DFT results

| Crystal | Case | Functional | Remark | Transition-state level on the energy profile, with the gas-phase reactant as zero [eV] |
|---|---|---|---|---|
| the reaction CH3CH2I* → CH3CHI* + H* on Ru(0001) precovered with 1.3 PhEt per nm² | 1.59 nm² cell, PhEt: ethylbenzene | rev-vdW-DF2 | this method missed its lab check on clean surfaces' barriers; any barrier to entering the layer is left out; further bonds break past the saddle; the top lies below the separated reactants or products | -0.29 |
| surface reaction CH₃OH_ads → CH₃O_ads + H_ads on Mo(321) with 3.6 × 10¹⁴ cm⁻² of preadsorbed N(CH₃)₂ | slab cell with a surface area of 1.11 nm² | RPBE//rev-vdW-DF2 | any barrier to entering the layer is left out | 0.99 |